Calculated properties

DFT-r2SCAN gives the (10-1) face of MgHf5N6 (space group C2/m) an electron work function of 1.83 eV.
r2SCAN+U predicts that Sr7Cu16ZnO24 (space group P1) has a net magnetization of 0.00 Bohr magnetons per atom.
r2SCAN+U predicts that NiMn2TiO6 (space group R-3) has a bulk modulus B of 190 GPa.
DFT-HSE06 predicts that Zn2PI (space group Pna21) has a calculated band gap of 2.95 eV.
DFT-r2SCAN gives Zr3TeO8 (space group P2_1/c) an E_f of -3.06 eV per atom.
learned potential, on a structure that it relaxed and DFT didn't gives the (0001) face of Ni2RhSb2Te2 (space group P-3m1) (slab: large) a ΔE_C* (MLFF energy and relaxation, not DFT-relaxed) of 5.13 eV, an E_ads of CH3 (MLIP energy and geometry, no DFT relaxation) of 1.21 eV and a MLIP adsorption energy of C relative to that of CH3 (MLIP-relaxed structure, no DFT relaxation) of 3.93 eV.
DFT-r2SCAN gives Mg3Pt3Au2B (space group C2/m) an E_f of -0.54 eV per atom.
DFT-HSE06 gives Y2AgAlO5 (space group P-6m2) a calculated Eg^dir of 4.74 eV.
DFT-r2SCAN predicts that MnIrTe (space group F-43m) has a maximum on-site magnetic moment of 3.97 μ_B, a μ0M of 0.81 T, an abs((N_↑ − N_↓)/(N_↑ + N_↓)) at EF of 81 % and a ferromagnetic stabilization energy relative to the lowest competing magnetic order of 20 meV per magnetic atom.
DFT-r2SCAN predicts that Y2Pd3Hg5Te2 (space group Amm2) has a net magnetization of 0.00 Bohr magnetons per atom.
r2SCANh predicts that K12Ti12TeS29 (space group C2) has a calculated band gap of 2.00 eV.
DFT-r2SCAN predicts that BaLaPd4GeSi3 (space group P4/mmm) has an E_f of -0.81 eV per atom.
G₀W₀@r2SCAN, before the exciton predicts that Ti3SnO8 (space group P2) has a calculated G0W0 band gap without excitonic effects of 4.16 eV.
r2SCAN+rVV10 gives BiAs (space group R-3c) an atomic volume of 30.4 Å^3/atom.
r2SCAN+rVV10 gives Rb2In6WMo23Se10S14 (space group Pm) an E_f of -0.63 eV per atom.
DFT-r2SCAN gives the (100) face of CoRu3Si4 (space group Im-3m) a surface energy per unit area of 1.51 J/m^2.
r2SCAN+rVV10 gives the (201) face of C3S2 (space group Cmce) a surface energy per unit area of 0.11 J/m^2.
BEEF-vdW, on RPBE's structures gives the (100) face of BiPtTe (space group P2_13) an E_ads(C) from BEEF-vdW of 4.29 eV, a ΔE_CH3* (BEEF-vdW) of 0.75 eV and a difference in adsorption energies (C minus CH3) at the BEEF-vdW level of 3.54 eV.
DFT-r2SCAN gives Zr3Co5Si (space group P-3m1) a bulk modulus B of 174 GPa.
DFT-r2SCAN predicts that the (0001) face of ThGe (space group P6_3/mmc) has a surface energy per unit area of 0.82 J/m^2.
r2SCAN+rVV10 predicts that the (11-1) face of Al3BN4 (space group Cm) has a surface energy per unit area of 2.12 J/m^2.
DFT-r2SCAN predicts that the (110) surface of Sc2OsGa (space group Fm-3m) (remark: on (110), C next to Sc, H to Os and Sc) has an Ea(CH4(g) dissociative adsorption, r2SCAN) of 0.43 eV, a dissociation barrier of adsorbed CH4 (r2SCAN) of 0.57 eV and a r2SCAN transition-state energy for CH4 dissociation of 0.43 eV.
r2SCAN+rVV10 predicts that CsThIr3Ge3 (space group P4/nmm) has an atomic volume of 24.3 Å^3/atom.
DFT-r2SCAN predicts that the (114) face of V5B12 (space group C2/m) has an electron work function of 4.66 eV.